We ran DFT-r2SCAN on tetragonal AuPt2B2 in I4/mmm and found that its ⟨V_Bader⟩(Pt) is 17.3 Å^3, its ⟨V_Bader⟩(Au) is 18.5 Å^3 and its ⟨V_Bader⟩(B) is 5.5 Å^3.
We ran DFT-r2SCAN on Gd4O4Se3 in Amm2 and found that its ⟨V_Bader⟩(Gd) is 15.6 Å^3, its ⟨V_Bader⟩(O) is 13.7 Å^3 and its ⟨V_Bader⟩(Se) is 29.3 Å^3.
When rock-salt LaAs is calculated with r²SCAN+rVV10, the ⟨V_Bader⟩(La) is 23.0 Å^3 and the ⟨V_Bader⟩(As) is 35.9 Å^3.
When rhombohedral TlCsB2Cl8 in R-3 is calculated with r²SCAN+rVV10, the ⟨V_Bader⟩(Cs) is 35.7 Å^3, the ⟨V_Bader⟩(Tl) is 33.0 Å^3, the ⟨V_Bader⟩(B) is 2.5 Å^3 and the ⟨V_Bader⟩(Cl) is 31.1 Å^3.
When orthorhombic Pt2Pd10La in Fmmm is calculated with DFT-r2SCAN, the ⟨V_Bader⟩(La) is 20.1 Å^3, the ⟨V_Bader⟩(Pd) is 16.3 Å^3 and the ⟨V_Bader⟩(Pt) is 17.0 Å^3.
We ran DFT-r2SCAN on orthorhombic Zn2NiSr3 in Pnma and found that its ⟨V_Bader⟩(Sr) is 24.7 Å^3, its ⟨V_Bader⟩(Ni) is 27.3 Å^3 and its ⟨V_Bader⟩(Zn) is 39.0 Å^3.
When tetragonal PtHf4Ge in P4/mcc is calculated with DFT-r2SCAN, the ⟨V_Bader⟩(Hf) is 18.0 Å^3, the ⟨V_Bader⟩(Pt) is 23.5 Å^3 and the ⟨V_Bader⟩(Ge) is 21.9 Å^3.
When orthorhombic Ag3NaO2 in Ibam is calculated with DFT-r2SCAN, the ⟨V_Bader⟩(Na) is 7.9 Å^3, the ⟨V_Bader⟩(Ag) is 20.3 Å^3 and the ⟨V_Bader⟩(O) is 13.1 Å^3.